SrRuIrGa₂ (#119), (100) slab, 12.7 Å thick film by MS1 → calculated band gap 0.00 eV
hexagonal YGaO₃ (#185), Ge atom occupying a Ga lattice site, 1 out of 6 by MN15-L → calculated widest gap near the Fermi level 3.404 eV, calculated gap between filled and empty levels 0.000 eV